| compound | symmetry | system | theory | remark | result | experiment |
|---|---|---|---|---|---|---|
| CdMgGe2As2P2 | #5 | - | r2SCAN+rVV10 | - | calculated density 4.40 g cm⁻³; E_hull (compound itself excluded from the hull) 14 meV atom⁻¹; cohesive energy 3.31 eV/atom | - |
| GaAg3I4 | #8 | compare: mixture | LDA | - | LDA equilibrium volume 30.92 Å³/atom; LDA formation energy -0.153 eV/atom | - |
| LTO NiLa2O4 | - | - | r2SCAN+U | - | calculated density 6.96 g cm⁻³; E_hull (compound itself excluded from the hull) 10 meV atom⁻¹ | NiLa2O4 (Fmmm): density 7.02 g/cm³ (powder, 298 K, from literature cell parameters, X-ray density) |
| Rh2Mn2S5 | #115 | - | r2SCAN+rVV10 | - | volume per atom 18.0 Å³/atom | - |
| CoZnB | Cmcm | - | r2SCAN | - | calculated band-gap energy 0.00 eV | - |
| AgV2O5 | C2 | - | r2SCAN+U | - | formation energy per atom -1.93 eV/atom | - |
| SnAg3F8 | #21 | - | r2SCAN | the magnetic order is undecided | magnetization M 0.08 Bohr magnetons per atom | - |
| ordered Sn0.5Ge0.5 | #58 | (210)-oriented surface | r2SCAN | - | surface formation energy 0.86 J/m2 | - |